Simulation summary

Formula  Symmetry  Case  Method  Remark  Result
organosilicate glass (SiCOH) with CH3/Si = 1 (Si22C22O33H66 model)  -  one CO molecule, min.-energy site, 1 cell, d(center–nearest atom) = 2.43 Å in pristine glass, min. contact d(O···H) = 2.67 Å  PBE0-D3(BJ) on r²SCAN+rVV10 geometries  not checked against measurements; the glass is a bond-switching model  solution energy (relative to the free gas, negative if bound) -0.22 eV
TiC  Fm-3m  interstitial Ru  r²SCAN  not checked against measurements  dissolution energy of Ru, referenced to bulk Ru 7.85 eV
reduced-density amorphous SiO2  -  one N2 molecule, min.-energy site, 1 cell, d(center–nearest atom) = 3.19 Å in pristine glass, min. contact d(N···O) = 3.18 Å  rev-vdW-DF2 on r²SCAN+rVV10 geometries  not checked against measurements; the glass is a bond-switching model  solution energy (relative to the free gas, negative if bound) -0.20 eV
interstitial Na atom in borosilicate glass with a B:Si ratio of 4:15  -  net charge +1, Fermi energy at midgap, cell average over ground-state sites  r²SCAN  not checked against measurements; the glass is a bond-switching model  dissolution energy relative to bulk Na -1.69 eV; solution energy relative to a free Na atom -2.77 eV
hydrogenated amorphous silicon carbon nitride (SiCN:H) with 39 at.% H (model composition Si36N22C28H54)  -  one He atom, min.-energy site, 1 cell, d(center–nearest atom) = 2.45 Å in pristine glass, min. contact d(He···H) = 2.53 Å  rev-vdW-DF2 on r²SCAN+rVV10 geometries  not checked against measurements; the glass is a bond-switching model  solution energy (relative to the free gas, negative if bound) -0.04 eV
tin interstitial in amorphous InGaZnO4  -  net charge +4, Fermi energy at midgap, cell average over ground-state sites  r²SCAN  not checked against measurements; a learned potential made the glass  dissolution energy relative to bulk Sn -3.29 eV; solution energy relative to a free Sn atom -6.41 eV
single interstitial Li atom in a-SiOCN:H with 11% H  -  net charge +1, Fermi energy at midgap, cell average over ground-state sites  r²SCAN+rVV10 on r²SCAN geometries  not checked against measurements; the glass is a bond-switching model  dissolution energy relative to bulk Li -1.39 eV; solution energy relative to a free Li atom -3.01 eV
NiAl  Pm-3m  Ti on Ni's site, rich limits set by the pure elements or spontaneous vacancies, ignoring other compounds  RPBE on r²SCAN geometries  not checked against measurements  E_sol(Ti), Ni-rich, μ_Ti = E_bulk(Ti) 1.76 eV; E_sol(Ti), Al-rich, μ_Ti = E_bulk(Ti) 0.72 eV
V2AlC  P63/mmc  Cu on Al's site  PBEsol on r²SCAN geometries  not checked against measurements  Cu impurity formation energy, referenced to bulk Cu and bulk Al 0.91 eV
potassium interstitial in amorphous Ta2O5  -  net charge +1, Fermi energy at midgap, cell average over ground-state sites  r²SCAN+rVV10 on r²SCAN geometries  not checked against measurements; a learned potential made the glass  dissolution energy relative to bulk K -3.60 eV; solution energy relative to a free K atom -4.52 eV
an extra La atom in hydrogenated amorphous silicon carbide (SiC:H) with 42% H  -  charge +1, Fermi level at mid-gap, mean over cells' lowest sites  HSE06 on r²SCAN geometries  not checked against measurements; the glass is a bond-switching model  solution energy relative to a free La atom -3.42 eV
gold interstitial in amorphous W2N  -  inserted into the largest voids, then relaxed, average over sites  RPBE on r²SCAN geometries  not checked against measurements; a learned potential made the glass; the glass settled further at some sites  dissolution energy relative to bulk Au 0.47 eV
Si4O5N2 in the amorphous state  -  one CH4 molecule, min.-energy site, 1 cell, d(center–nearest atom) = 2.63 Å in pristine glass, min. contact d(H···O) = 2.17 Å  r²SCAN+rVV10  not checked against measurements; a learned potential made the glass  solution energy (relative to the free gas, negative if bound) 0.09 eV; zero-point vibrational energy (ZPVE) correction to the solution energy 0.09 eV
extra sodium atom in phosphosilicate glass with a 1:8 P-to-Si ratio  -  net charge +1, Fermi energy at midgap, cell average over ground-state sites  DD-PBE0 on r²SCAN geometries  not checked against measurements; the glass is a bond-switching model  solution energy relative to a free Na atom -3.64 eV
ZrB2  P6/mmm  interstitial H, most stable site, H next to 1 B, H taken from H2 gas  r²SCAN+rVV10 on rescaled r²SCAN geometries  not checked against measurements  energy of solution ΔE_sol (ZPE not included) 1.40 eV; heat of solution with the ZPE correction calculated in r2SCAN 1.54 eV
La_i in a-SiCN:H ([H] = 39 at.%)  -  net charge +2, Fermi energy at midgap, cell average over ground-state sites  r²SCAN  not checked against measurements; the glass is a bond-switching model; the glass settled further in some cells  dissolution energy relative to bulk La 1.20 eV; solution energy relative to a free La atom -2.73 eV
excess Na atom in a SiC:H dielectric with 42% H  -  net charge +1, Fermi energy at midgap, cell average over ground-state sites  PBEsol on r²SCAN geometries  not checked against measurements; the glass is a bond-switching model  dissolution energy relative to bulk Na 0.08 eV; solution energy relative to a free Na atom -1.07 eV
hydrogenated amorphous carbon (a-C:H) with 36% H (modelled as C96H54)  -  one HCl molecule, at one cell's lowest site, centred 2.72 Å from the nearest atom of the undisturbed glass, closest contact H to H 2.26 Å  PBE0-D3(BJ) on r²SCAN+rVV10 geometries  not checked against measurements; the glass is a bond-switching model; for the intact gas, which may also react with the glass  solution energy (relative to the free gas, negative if bound) -0.44 eV
Al2SiO5 in the amorphous state  -  one He atom, min.-energy site, 1 cell, d(center–nearest atom) = 2.55 Å in pristine glass, min. contact d(He···O) = 2.58 Å  rev-vdW-DF2 on r²SCAN+rVV10 geometries  not checked against measurements; a learned potential made the glass  solution energy (relative to the free gas, negative if bound) 0.07 eV
Si-rich a-SiN:H (13% H) containing one added Mg atom  -  net charge +1, Fermi energy at midgap, cell average over ground-state sites  r²SCAN  not checked against measurements; the glass is a bond-switching model; charge or spin leaves the guest in some cells; the glass settled further in some cells; the guest binds to a flaw of the glass in some cells  dissolution energy relative to bulk Mg 1.06 eV; solution energy relative to a free Mg atom -0.65 eV
Al3Sc  Pm-3m  P trapped at a vacancy of Sc, P next to 8 Al and 1 Sc, including the vacancy's formation, P taken from P2 gas, removed Sc referred to the pure element  r²SCAN+rVV10 on rescaled r²SCAN geometries  not checked against measurements  energy of solution ΔE_sol (ZPE not included) 1.93 eV; heat of solution with the ZPE correction calculated in r2SCAN 1.95 eV
WSi2  I4/mmm  Pt on W's site, rich limits set by the pure elements or spontaneous vacancies, ignoring other compounds  optB86b-vdW on r²SCAN geometries  not checked against measurements; may not be converged with the cell's size  E_sol(Pt), W-rich, μ_Pt = E_bulk(Pt) 1.85 eV; E_sol(Pt), Si-rich, μ_Pt = E_bulk(Pt) 0.93 eV
Mo2N  I41/amd  interstitial Au  optB86b-vdW on r²SCAN geometries  not checked against measurements; the host's order may not be its lowest; the perfect host can distort, which makes this less sure; a lower, rearranged form of the interstitial may be missing  dissolution energy of Au, referenced to bulk Au 5.47 eV
strontium interstitial in amorphous Si3N4  -  q = 0, ensemble mean over amorphous models, lowest-energy site in each  HSE06 on r²SCAN geometries  not checked against measurements; a learned potential made the glass; the guest binds to a flaw of the glass in some cells  solution energy relative to a free Sr atom -3.20 eV